Sn at the Σ5 (210)/[001] symmetric tilt GB in body-centred cubic Mo, 0.89 nm² per solute atom / r²SCAN (remark: only its sign was checked against measurements) / Δ(2γ_int) per solute atom in the Rice-Wang model, solute in the as-cleaved position (negative = embrittling) -1.44 eV / W$_{sep}$(segregated) − W$_{sep}$(clean), as-cleaved solute position -0.26 J m⁻²
(Mg, Ti)-codoped w-AlN with Mg on 16.7% and Ti on 16.7% of cation sites, unstressed, one Al$_{32}$Mg$_8$Ti$_8$N$_{48}$ SQS, uniform polarity inversion across the flat-layer hexagonal state / r²SCAN+rVV10 / volume per cation site (TS) 20.90 Å³ / c/a at the transition state 1.321 / calculated band gap (at the transition state) 1.05 eV
gas-phase dissociative ionization e⁻ + dmap → (CH3)2NCH2CHCH3 + O⁺ + 2 e⁻, parent molecule: 1-dimethylamino-2-propoxyl radical / r²SCAN-D4//ωB97X-D3(BJ) (remark: not checked against measurements) / 0 K thermochemical threshold energy 17.91 eV
gas-phase reaction Hf(iPr)(OMe)3 → HfH(OMe)3 + propene / ωB97M-V//PBE0-D3(BJ) in PySCF (remark: not checked against measurements) / enthalpy of activation, ΔH‡, at T = 298 K for one step 145.5 kJ/mol
C_Se in free-standing monolayer Janus 2H-WSSe / r²SCAN+rVV10 with spin–orbit coupling (remark: such values missed their lab check) / acceptor ionization energy (-/0) 0.94 eV / acceptor level (-/0) below E$_c$ 0.64 eV / ε(0/-1) − E$_{vac}$ -4.48 eV / double acceptor level (2-/-) above E$_v$ 2.20 eV / double acceptor level (2-/-) below E$_c$ -0.62 eV / ε(-1/-2) − E$_{vac}$ -3.23 eV
SiHBr3 adsorbed on Si/Ti-terminated C54-TiSi2(131) (axes a < b < c) / rev-vdW-DF2 (remark: some starts fell apart, so it may be short-lived) / d$_{min}$(Br–Ti), adsorbate Br to surface Ti 2.71 Å / longest Br-Si bond length in the adsorbate 2.31 Å / intra-adsorbate Si–H bond length 1.50 Å
Si$_{27}$C$_{18}$O$_{45}$H$_{54}$ model of porous organosilicate glass (SiCOH) with two methyls for every three silicon atoms, reaction Si-O + H2 → Si-H + H-O of one molecule with one Si-O bond, at one 1.64 Å bond picked for a low transition state and for a low product, with the attacked Si bonded to 3 O and 1 C, and the leaving O to 2 Si at an angle of 128° to the bond, at the transition state / r²SCAN+rVV10 (remark: the glass is a bond-switching model) / imaginary wavenumber ν̃‡ with the spectator glass atoms fixed 884 cm⁻¹ / Si–O distance (attacked atom to leaving atom) 1.85 Å / distance of the molecule's attacking hydrogen atom from the attacked silicon atom 1.71 Å / interatomic distance between the reacting molecule's attacking H and the migrating H 1.23 Å / distance of the transferred hydrogen atom from the leaving oxygen atom 1.07 Å
the gas-phase reaction Ga(OMe)3 → Ga(OMe)2 + OMe / a collision-limit estimate on CCSD(T)//PBE0-D3(BJ) (remark: not checked against measurements) / common logarithm of an upper bound on the high-pressure-limit rate constant in s⁻¹ at 200 °C -22.6 / common logarithm of an upper bound on the high-pressure-limit rate constant in s⁻¹ at 300 °C -15.3 / common logarithm of an upper bound on the high-pressure-limit rate constant in s⁻¹ at 400 °C -10.2
bare Pt(111), reaction HfCl4 → HfCl3* + Cl* at a full inhibitor layer of acetylacetone (enol) (bound by Hacac → C5H7O2* + ½ H2; 2.4 per nm²), less one molecule per cell,, 1.67 nm² cell / rev-vdW-DF2//r²SCAN+rVV10 (remark: not checked against measurements) / energy of the adsorbed products relative to the separated reactants -1.32 eV
a-Al$_2$O$_3$, one He atom / r²SCAN+rVV10 (remark: not checked against measurements; a learned potential made the glass) / solution energy at the most stable site (relative to the free gas, negative if bound, median of 5 cells) 0.11 eV / ΔE$_{sol}$ with ZPE (most stable site, relative to the free gas, < 0 if bound, median of 5 cells) 0.16 eV
In atom dissolved interstitially in amorphous Si$_4$O$_5$N$_2$, defect charge +3, E$_F$ at mid-gap, mean over cells (lowest-energy site in each) / r²SCAN+rVV10 on r²SCAN geometries (remark: not checked against measurements; a learned potential made the glass) / solution energy referenced to bulk In 5.62 eV / solution energy relative to a free indium atom 2.97 eV
wurtzite AlN with Zn on 8.33% of the cation sites and Ti on 8.33% of the cation sites, (0001) film at +2% biaxial strain, one quasi-random Al40Zn4Ti4N48 cell, single domain / GGA-PBEsol (remark: the same calculation in r2SCAN+rVV10 missed its lab check) / substrate-clamped piezoelectric constant d$_{33}$,f in the out-of-plane direction 9.70 pm/V
amorphous Ga2O3, Ga atom (bonded to 4 O at 1.80 to 1.88 Å), defect-free, quenched sample 1 / r²SCAN (remark: such values missed their lab check; a learned potential made the glass) / C_Q (e²qQ/h) of ⁷¹Ga 16.0 MHz / electric field gradient asymmetry parameter 0.68
amorphous indium zinc oxide with an atomic In:Zn ratio of 1:3, Zn atom (neighbours O at 1.91, 1.94, 1.96 and 1.98 Å; nearest metal Zn at 2.91 Å; 2.41 Å from the defect) at interstitial H (charge +1; as a hydroxyl; nearest metals Zn at 2.4 Å, Zn at 2.4 Å, Zn at 2.5 Å, Zn at 2.9 Å and Zn at 2.9 Å) / HSE06 on r²SCAN geometries (remark: such values missed their lab check; a learned potential made the glass) / ⁶⁷Zn NMR quadrupolar coupling parameter C_Q 7.8 MHz / electric field gradient asymmetry parameter 0.43
dissociation of adsorbed CH$_3$C(CH$_2$)CH$_2$ into adsorbed CH$_3$C(CH)CH$_2$ and H on the N/Ti-terminated TiN(100) surface / r²SCAN+rVV10//rev-vdW-DF2 (remark: the same calculation in rev-vdW-DF2 missed its lab check) / E$_{TS}$ − E$_{IS}$, with the adsorbed reactant as initial state 2.02 eV
reaction Mo(Cp)* → Mo* + (Cp)* on Mo/N-terminated β-Mo2N(001) / r²SCAN+rVV10//rev-vdW-DF2 (remark: the same calculation in rev-vdW-DF2 missed its lab check; no saddle, and the path may rise further) / top of the proposed energy profile, referenced to the adsorbed reactant 1.22 eV
amorphous InGaZnO4 of low density (4.75 g/cm³), Zn atom (bonded to 4 O; 3.43 Å from the defect) at interstitial H (charge -1; as a hydroxyl; nearest metals Zn at 2.5 Å, In at 2.6 Å, Zn at 2.6 Å, In at 3.0 Å and Zn at 3.0 Å) / r²SCAN (remark: not checked against measurements; a learned potential made the glass; it may ionize in a larger cell; metals trap two of the electrons, and in HSE06 such forms are almost never as stable as charge +1; without the cell's charged background, about 0.2 eV higher per unit of positive charge; with the core hole its sign may differ) / initial-state chemical shift of the Zn 1s binding energy from its mean in the defect-free film 0.03 eV / initial-state contribution to the Zn 1s binding energy shift, referenced to the same atom with no defect present 0.17 eV
reaction Rh(acac)(CO)* → Rh(acac)* + CO* on Rh(111), acac: acetylacetonate / RPBE//rev-vdW-DF2 / E$_{TS}$ − E$_{IS}$, with the adsorbed reactant as initial state 0.42 eV
ruthenocene on a clean copper (100) surface, molecular adsorption, coverage 0.99 nm⁻² / r²SCAN+rVV10 / total Bader charge summed over the adsorbate atoms, net of nuclear charge 0.01 e / work function shift upon adsorption -1.06 eV
O vacancy in the vicinity of the a-In$_3$GaZn$_2$O$_8$/a-Al$_2$O$_3$ interface, layer: amorphous Al$_2$O$_3$, distance from interface 2: 4.2 Å, bonded atoms: 3 Al, Fermi level: VBM of a-In$_3$GaZn$_2$O$_8$, reference: O$_2$ molecules / HISS (remark: one site in one model; not converged with the cell's size; an unsure charge correction; a lower structure may be missing; not checked against measurements) / defect formation energy in charge state +2 -2.45 eV
the gas-phase ligand exchange ScCp2Cl + AlH3 → ScHCp2 + AlH2Cl / ωB97X-D3(BJ) / distance between the newly bonded Sc and H atoms in the first product 1.82 Å / Sc-H Mayer BO (bond formed, product 1) 0.96 / first product's Hirshfeld charge on scandium 0.40 e / Al-Cl bond length in the second product (bond formed by the reaction) 2.10 Å / second-product Mayer bond order for the newly created Al–Cl bond 1.18 / Hirshfeld partial charge q(Al) in the second product 0.52 e
second transition state in the aqueous cleavage of the Si-O bond of Si-OH at a corner of the cage Si4O6, whose other corners bear H (a cluster model of SiO2) by H3PO4, 3 further explicit waters, etchant at 1 mol/L, associative path; at this point: H transfer / B3LYP-D4/C-PCM / silicon–oxygen separation along the bond to the leaving group 1.788 Å / absolute value of the imaginary frequency 554 cm⁻¹
PtSbSe (P2$_1$3), at the r2SCAN equilibrium geometry / LAK / average Fermi velocity 4.69 ×10⁵ m/s
gas-phase dissociation MoCl(NCMe) → MoCl + MeCN, NCMe: acetonitrile / r²SCAN-D4//ωB97X-D3(BJ) (remark: not checked against measurements; a ground state's spin is unsure) / BDE at 0 K 1.53 eV